Q: What does ωB97X-D3(BJ) give for an intermediate of the gas-phase ligand exchange Rh(acac)(cod) + AlCl3 → Rh(cod)Cl + Al(acac)Cl2 (singlet, with both the old and the new bonds; acac: acetylacetonate, cod: 1,5-cyclooctadiene)?
A: The r_Rh–O (bond cleaved in the reaction) is 2.18 Å, the Mayer bond order (MBO) of the Rh–O bond cleaved during the reaction is 0.11, the r_Al–Cl (bond cleaved in the reaction) is 2.40 Å, the Mayer bond order (MBO) of the Al–Cl bond cleaved during the reaction is 0.50, the separation of the rhodium and chlorine atoms between which the reaction forms a bond is 2.36 Å and the bond order (Mayer) of the Rh–Cl bond formed on going from reactants to products is 0.64.